compound  case  method  remark  result
low-density amorphous structure of InGaZnO₄ at 5.24 grams per cubic centimetre  In atom (bonded to 5 O; 3.99 Å from the defect) at an O vacancy (charge +2; the missing O was bonded to 2 Ga and 1 Zn; nearest metals Zn at 2.3 Å, Ga at 2.5 Å, Ga at 2.7 Å, In at 3.3 Å and Ga at 3.8 Å)  r2SCAN  such values missed their lab check, which had only other elements; a learned potential made the glass; includes a lasting rearrangement of the glass; the sign means little, as η is near 1  quadrupole coupling C_Q of ¹¹⁵In -265 MHz; field-gradient asymmetry η 0.99
amorphous In2O3  In atom (bonded to 6 O; 3.83 Å from the defect) at an O vacancy (charge +2; the missing O was bonded to 3 In; nearest metals In at 2.5 Å, In at 2.9 Å, In at 3.2 Å, In at 3.6 Å and In at 3.8 Å)  LAK on r2SCAN geometries  such values missed their lab check, which had only other elements; a learned potential made the glass; includes a lasting rearrangement of the glass  quadrupole coupling C_Q of ¹¹⁵In -52 MHz
amorphous indium gallium zinc oxide with an atomic ratio of In:Ga:Zn = 4:2:3  In atom (bonded to 6 O; 2.78 Å from the defect) at interstitial H (charge -1; as a hydroxyl; nearest metals In at 2.6 Å, In at 2.7 Å, In at 2.8 Å, In at 2.8 Å and Zn at 3.1 Å)  HSE06 on r2SCAN geometries  such values missed their lab check, which had only other elements; a learned potential made the glass; it may ionize in a larger cell; metals trap two of the electrons, and in HSE06 such forms are almost never as stable as charge +1; includes a lasting rearrangement of the glass  quadrupole coupling C_Q of ¹¹⁵In 151 MHz
amorphous In-Ga-O with In:Ga = 3:1  In atom (bonded to 6 O; 2.36 Å from the defect) at an O vacancy (charge +2; the missing O was bonded to 4 In and 1 Ga; nearest metals Ga at 2.2 Å, In at 2.2 Å, In at 2.4 Å, In at 2.5 Å and In at 2.6 Å)  r2SCAN  such values missed their lab check, which had only other elements; a learned potential made the glass; includes a lasting rearrangement of the glass  quadrupole coupling C_Q of ¹¹⁵In 112 MHz; field-gradient asymmetry η 0.88
amorphous indium gallium zinc oxide with an atomic ratio of In:Ga:Zn = 10:1:1  In atom (bonded to 6 O; 2.56 Å from the defect) at interstitial H (charge -1; as a hydroxyl; nearest metals In at 2.6 Å, Zn at 2.6 Å, In at 2.7 Å, In at 2.8 Å and Zn at 2.9 Å)  r2SCAN  such values missed their lab check, which had only other elements; a learned potential made the glass; it may ionize in a larger cell; metals trap two of the electrons, and in HSE06 such forms are almost never as stable as charge +1  quadrupole coupling C_Q of ¹¹⁵In 138 MHz; field-gradient asymmetry η 0.82
amorphous indium gallium zinc oxide with an atomic ratio of In:Ga:Zn = 4:1:1  In atom (bonded to 6 O; 2.72 Å from the defect) at interstitial H (charge +1; as a hydroxyl; nearest metals In at 2.7 Å, Ga at 2.7 Å, In at 2.7 Å, In at 2.8 Å and In at 2.9 Å)  HSE06 on r2SCAN geometries  such values missed their lab check, which had only other elements; a learned potential made the glass  quadrupole coupling C_Q of ¹¹⁵In 227 MHz
amorphous In-Zn-O with In:Zn = 1:1  In atom (bonded to 6 O at 2.14 to 2.28 Å), defect-free, melt-quenched sample 4  HSE06 on r2SCAN geometries  such values missed their lab check, which had only other elements; a learned potential made the glass  quadrupole coupling C_Q of ¹¹⁵In 135 MHz
amorphous indium gallium zinc oxide with an atomic ratio of In:Ga:Zn = 2:1:1  In atom (bonded to 5 O; to 6 O without the defect; 2.95 Å from the defect) at interstitial H (charge +1; as a hydroxyl; nearest metals Ga at 2.5 Å, In at 2.7 Å, In at 3.0 Å, In at 3.3 Å and Zn at 3.5 Å)  LAK on r2SCAN geometries  such values missed their lab check, which had only other elements; a learned potential made the glass  quadrupole coupling C_Q of ¹¹⁵In 298 MHz
amorphous indium gallium zinc oxide with an atomic ratio of In:Ga:Zn = 5:1:3  In atom (bonded to 5 O at 2.09 to 2.18 Å), defect-free, melt-quenched sample 1  r2SCAN with semicore states  such values missed their lab check, which had only other elements; a learned potential made the glass  quadrupole coupling C_Q of ¹¹⁵In 327 MHz
amorphous indium gallium zinc oxide with an atomic ratio of In:Ga:Zn = 2:1:2  In atom (bonded to 6 O; 3.63 Å from the defect) at interstitial H (charge -1; as H on metal; nearest metals Zn at 1.6 Å, Ga at 1.8 Å, In at 3.0 Å, Zn at 3.5 Å and In at 3.5 Å)  HSE06 on r2SCAN geometries  such values missed their lab check, which had only other elements; a learned potential made the glass; usually not the lowest form at this charge; includes a lasting rearrangement of the glass; the sign means little, as η is near 1  quadrupole coupling C_Q of ¹¹⁵In 162 MHz
amorphous indium gallium zinc oxide with an atomic ratio of In:Ga:Zn = 3:1:1  In atom (bonded to 6 O; to 5 O without the defect; 2.94 Å from the defect) at interstitial H (charge +1; as a hydroxyl; nearest metals In at 2.5 Å, In at 2.8 Å, In at 2.9 Å, In at 3.1 Å and In at 3.1 Å)  r2SCAN  such values missed their lab check, which had only other elements; a learned potential made the glass  quadrupole coupling C_Q of ¹¹⁵In -352 MHz; field-gradient asymmetry η 0.88